Calculated properties

When the etch step (*Ge)2GeCl2 + HCl(g) → (*Ge)GeCl3 + *GeH (HCl breaking the Ge-Ge back bond; once the site has reacted with 1 HCl) on Ge(111) with a single hydrogen atom chemisorbed on each first-layer germanium atom (1.25 nm² cell) is calculated with HSE06-D3(BJ)//r2SCAN+rVV10 (remark: r2SCAN+rVV10 missed its lab check on barriers), the energy barrier from the adsorbed reactants to the transition state is 1.96 eV, the transition-state energy minus the sum of the isolated reactant energies is 1.67 eV and the ΔE‡_rev is 1.61 eV.
When a Zn atom (bonded to 5 O; 3.18 Å from the defect) at an O vacancy (charge +2; the missing O was bonded to 2 In and 1 Zn; nearest metals Zn at 2.3 Å, In at 2.5 Å, In at 2.9 Å, Zn at 3.2 Å and In at 3.2 Å) in amorphous indium-zinc oxide (5:1 In:Zn) is calculated with r²SCAN (remark: not checked against measurements; a learned potential made the glass; without the cell's charged background, about 0.2 eV higher per unit of positive charge; with the core hole its sign may differ), the initial-state Zn 1s binding energy relative to the average for zinc in the defect-free film is -0.07 eV and the initial-state zinc 1s core-electron binding energy minus that of the same atom without the defect is 0.12 eV.